First-principles data

We ran HSE on Mo₂WTe₄S₂ (P3m1) and found that its theoretical band gap is 0.09 eV. We ran r²SCAN+rVV10 on C20H22N2O (P1) and found that its mean electron mass is 7.30 electron masses. We ran HSE on CuTmGe (P6₃/mmc) (remark: 4f levels left out) and found that its theoretical band gap is 0.00 eV. We ran r²SCAN on CoMn₃Si₄ (R3) and found that its elastic constant (C11) is 328 GPa, its elastic constant (C12) is 102 GPa, its elastic constant (C13) is 128 GPa, its elastic constant (C33) is 316 GPa, its elastic constant (C44) is 108 GPa and its elastic constant (C14) is 8.4 GPa.